LDA predicts that Zr₂NbCN₂ (Cm, monoclinic) (Cm ordering, 67% unlike pairs) (remark: doubtful: the average over energy may be far from the value at the Fermi level itself, and can even change the other way) has a mean density of states in a window of roughly ±0.4 eV centred on EF of 0.476 states/eV per atom.
PBEsol predicts that Zr₃Mn₈Si (P3m1, trigonal) (FM state) has a mean density of states in a window of roughly ±0.4 eV centred on EF of 1.214 states/eV per atom, a spin polarization around the Fermi energy of 1.55 % and a largest local spin magnetic moment μ_spin of 0.668 μB.
LAK predicts that WMo3N2 (Cm) has a mean density of states in a window of roughly ±0.4 eV centred on EF of 0.567 states/eV per atom.
r2SCAN predicts that HgMnSSe (R3m) (on the lattice of CdMnSSe) has a mean density of states in a window of roughly ±0.4 eV centred on EF of 0.370 states/eV per atom and a largest local spin magnetic moment μ_spin of 3.960 μB.
When unstrained Mn2N (orthorhombic, Pbcn) is measured, the ordered moment is 1.6 μB (for Mn, 120 K). PW91 predicts that ζ-dimanganese nitride (Pbcn, orthorhombic) (uniaxial strain ∥ [001]: +2.4%, transverse dimensions constant) has a mean density of states in a window of roughly ±0.4 eV centred on EF of 0.852 states/eV per atom, a spin polarization around the Fermi energy of 3.87 % and a largest local spin magnetic moment μ_spin of 2.039 μB.
PBE gives Co4AlSiO8 (F-43m) (+1.2% uniaxial strain along [111]) a mean density of states in a window of roughly ±0.4 eV centred on EF of 0.587 states/eV per atom, a spin polarization around the Fermi energy of -88.75 %, a largest local spin magnetic moment μ_spin of 2.623 μB, an E_strained − E_unstrained of 0.856 meV/atom and a stress along the uniaxial loading direction (positive for tension) of 2.352 GPa.
PBEsol gives Fe₂CoPd (Pmmm, orthorhombic) (ε_biax = -1.5% in the (010) plane) a mean density of states in a window of roughly ±0.4 eV centred on EF of 0.798 states/eV per atom, a spin polarization around the Fermi energy of -57.79 %, a largest local spin magnetic moment μ_spin of 2.786 μB, an E_strained − E_unstrained of 2.945 meV/atom and an average in-plane normal stress (+ tensile, − compressive) of -2.761 GPa.
PBE gives MgMn6Ga6 (P6/mmm) a mean density of states in a window of roughly ±0.4 eV centred on EF of 1.029 states/eV per atom, a spin polarization around the Fermi energy of 32.13 % and a largest local spin magnetic moment μ_spin of 1.295 μB.